{"compound": "CaIn4Ga2", "space_group": "P4/nbm", "method": "r2SCAN", "unscreened Drude plasma energy [eV]": 4.60, "minimum principal-axis bare plasma energy ħω_p,min [eV]": 3.34, "lowest plasmon frequency [eV]": 11.78, "localized surface plasmon resonance quality factor −ε_1/ε_2 at 633 nm": 0.10, "solar absorptivity of the opaque material [%]": 33, "fraction of daylight transmitted by a 10-nm-thick film [%]": 11}
{"compound": "ScTa2C3", "space_group": "Immm, #71", "method": "r2SCAN", "unscreened Drude plasma energy [eV]": 5.37, "minimum principal-axis bare plasma energy ħω_p,min [eV]": 4.73, "lowest plasmon frequency [eV]": 18.23, "solar absorptivity of the opaque material [%]": 50, "fraction of daylight transmitted by a 10-nm-thick film [%]": 42, "spectral extent of optical hyperbolicity [eV]": 0.00}
{"compound": "Ba2Zn4InSn3", "space_group": "P-4m2, #115", "method": "r2SCAN", "unscreened Drude plasma energy [eV]": 3.96, "minimum principal-axis bare plasma energy ħω_p,min [eV]": 1.66, "lowest plasmon frequency [eV]": 11.19, "solar absorptivity of the opaque material [%]": 43, "fraction of daylight transmitted by a 10-nm-thick film [%]": 19, "spectral extent of optical hyperbolicity [eV]": 0.00}
{"compound": "BaSrCuSi3", "space_group": "Fmmm, #69", "method": "r2SCAN", "unscreened Drude plasma energy [eV]": 1.64, "minimum principal-axis bare plasma energy ħω_p,min [eV]": 1.21, "lowest plasmon frequency [eV]": 12.02, "solar absorptivity of the opaque material [%]": 60, "fraction of daylight transmitted by a 10-nm-thick film [%]": 33, "spectral extent of optical hyperbolicity [eV]": 0.00}
{"compound": "ScMn6Ge6", "space_group": "P6/mmm, #191", "method": "r2SCAN", "unscreened Drude plasma energy [eV]": 2.08, "minimum principal-axis bare plasma energy ħω_p,min [eV]": 1.41, "lowest plasmon frequency [eV]": 19.19, "solar absorptivity of the opaque material [%]": 46, "fraction of daylight transmitted by a 10-nm-thick film [%]": 25, "spectral extent of optical hyperbolicity [eV]": 0.00}
{"compound": "YNi3Ga2", "space_group": "P6/mmm", "method": "r2SCAN", "unscreened Drude plasma energy [eV]": 4.02, "minimum principal-axis bare plasma energy ħω_p,min [eV]": 2.14, "lowest plasmon frequency [eV]": 14.91, "localized surface plasmon resonance quality factor −ε_1/ε_2 at 633 nm": 0.44, "solar absorptivity of the opaque material [%]": 39, "fraction of daylight transmitted by a 10-nm-thick film [%]": 32}
{"compound": "Ti4InC2", "space_group": "R-3m, #166", "method": "r2SCAN", "unscreened Drude plasma energy [eV]": 3.48, "minimum principal-axis bare plasma energy ħω_p,min [eV]": 2.25, "lowest plasmon frequency [eV]": 15.77, "solar absorptivity of the opaque material [%]": 48, "fraction of daylight transmitted by a 10-nm-thick film [%]": 28, "spectral extent of optical hyperbolicity [eV]": 0.00}
{"compound": "NaZn13", "space_group": "Fm-3c, #226", "method": "r2SCAN", "unscreened Drude plasma energy [eV]": 3.83, "lowest plasmon frequency [eV]": 11.54, "localized surface plasmon resonance quality factor −ε_1/ε_2 at 633 nm": 0.45, "solar absorptivity of the opaque material [%]": 29, "fraction of daylight transmitted by a 10-nm-thick film [%]": 10, "⟨ε_2^inter⟩ (800–2500 nm)": 60}
{"compound": "AlTa3N4", "space_group": "Pm-3m, #221", "method": "r2SCAN", "unscreened Drude plasma energy [eV]": 8.96, "lowest plasmon frequency [eV]": 16.00, "localized surface plasmon resonance quality factor −ε_1/ε_2 at 633 nm": 5.1, "solar absorptivity of the opaque material [%]": 10, "fraction of daylight transmitted by a 10-nm-thick film [%]": 37, "⟨ε_2^inter⟩ (800–2500 nm)": 36}
{"compound": "NiRh2Ir", "space_group": "I4/mmm, #139", "method": "r2SCAN", "unscreened Drude plasma energy [eV]": 4.79, "minimum principal-axis bare plasma energy ħω_p,min [eV]": 3.72, "localized surface plasmon resonance quality factor −ε_1/ε_2 at 633 nm": 0.81, "solar absorptivity of the opaque material [%]": 21, "fraction of daylight transmitted by a 10-nm-thick film [%]": 9, "spectral extent of optical hyperbolicity [eV]": 0.00}
{"compound": "SrAu9Zn3", "space_group": "C2/m", "method": "r2SCAN", "unscreened Drude plasma energy [eV]": 5.72, "minimum principal-axis bare plasma energy ħω_p,min [eV]": 5.32, "localized surface plasmon resonance quality factor −ε_1/ε_2 at 633 nm": 1.1, "solar absorptivity of the opaque material [%]": 25, "fraction of daylight transmitted by a 10-nm-thick film [%]": 31, "spectral extent of optical hyperbolicity [eV]": 0.00}
{"compound": "ScHfCo2", "space_group": "P4/mmm, #123", "method": "r2SCAN", "unscreened Drude plasma energy [eV]": 4.94, "minimum principal-axis bare plasma energy ħω_p,min [eV]": 4.89, "lowest plasmon frequency [eV]": 14.40, "solar absorptivity of the opaque material [%]": 51, "fraction of daylight transmitted by a 10-nm-thick film [%]": 27, "spectral extent of optical hyperbolicity [eV]": 0.00}